Calculated properties

When the band of the rock of CH3 bonded to N (the 2nd highest in wavenumber of 3 such; 3 modes per cell) at the reacting site after the step O-H* + HfCp(NMe2)3 → O-Hf(NMe2)3* + CpH on α-cristobalite SiO2(101) with 4.9 single silanols per nm² (1.6 nm² cell) is calculated with rev-vdW-DF2 (remark: such values missed their lab check in r2SCAN+rVV10; the product may have lower forms), the harmonic wavenumber (intensity-weighted mean) is 1124 cm-1.
When the band of the antisymmetric N-C stretch of CH3 bonded to N (mixed with the rock of CH3 bonded to N; 3 modes per cell) at the reacting site after the step O-H* + Hf(NMe2)4 → O-Hf(NMe2)3* + HNMe2 on 4H-SiC(0001), with one OH on each top Si atom (1.0 nm² cell) is calculated with r2SCAN+rVV10 (remark: an idealized termination; the product may have lower forms), the harmonic wavenumber (intensity-weighted mean) is 1164 cm-1.
When the band of the C-H stretch of CH3 bonded to C (the lower in wavenumber of 2 such; 2 modes per cell) at the reacting site after the step SiH3(NiPr2) → SiH3* + NiPr2* on bare Ru(0001) (1.0 nm² cell) is calculated with PBEsol (remark: such values missed their lab check in r2SCAN+rVV10; the product may have lower forms), the harmonic wavenumber (intensity-weighted mean) is 2742 cm-1.
When the (O(N)–B(Ga)) defect complex in wurtzite GaN (P6₃mc) (charge +1, Cs symmetry, local vibrational mode: the 2nd highest of 10) is calculated with r2SCAN, the harmonic wavenumber is 909 cm-1 and the harmonic wavenumber (¹⁰B in place of ¹¹B at the defect's B) is 939 cm-1.